Calculated properties

At the DFT (PBE) level, SnGe2Si5 (space group R3m) shows a lattice constant a of 4.017 Å and a lattice constant c of 39.46 Å. At the DFT (PBEsol) level, a gold substitutional on nickel (AuNi) in CoNi2Al3 (space group P-3m1) (16.7% Au doping) shows a lattice constant a of 4.080 Å, a lattice constant c of 5.013 Å, a mean distance from the doped site to its 8 nearest neighbours of 2.607 Å and a change in volume per atom of 3.899 %. At the DFT (PBE) level, Zn5S4Se (space group I-4) shows a lattice constant a of 8.699 Å and a lattice constant c of 5.503 Å. At the DFT (PBEsol) level, an aluminum substitutional on cobalt (AlCo) (site 2 of 3) in FeCo5 (space group P-6m2) (20% Al doping) shows a lattice constant a of 2.536 Å, a lattice constant c of 11.79 Å, a mean distance from the doped site to its 12 nearest neighbours of 2.499 Å and a change in volume per atom of 4.132 %.